Crystal  Case  Functional  Remark  Isotropic ⁷³Ge hyperfine coupling a [MHz]  Axial ⁷³Ge hyperfine coupling b (A∥ = a + 2b) [MHz]
quartz-type GeO<sub>2</sub>  Y<sub>Ge</sub>–F<sub>O</sub> pair, charge +1, spin 1/2, about C1 symmetry, nucleus: Ge with 4 O at 1.73 to 1.74 Å, 3.6 Å from the atom with the most spin  HSE06  the isotropic part lacks core polarization  0.68  -0.06
Ge  Ti<sub>i</sub>, at the measured lattice, charge +1, spin 3/2, about Td symmetry, nucleus: Ge with 4 Ge at 2.45 Å, 6.19 Å from the atom with the most spin, mean of 12 alike  DD-PBE0 on HSE06 geometries  the isotropic part lacks core polarization  -1.76  -0.05
zinc blende SiGe  Ag<sub>Si</sub>, an ordered alloy, charge +1, spin 1, about Cs symmetry, nucleus: Ge with 3 Si at 2.37 to 2.40 Å and 1 Ag at 2.53 Å, 4.16 Å from the atom with the most spin, mean of 2 alike  PBEsol on HSE06 geometries  the isotropic part lacks core polarization  -12.5  -4.66